DFT results

Crystal, Space group, Case, Method, Electron affinity [eV]
SrMoF6(110) slab, "Fm-3m, no. 225", 9.2-Å-thick slab, hybrid DFT (HSE06), 5.51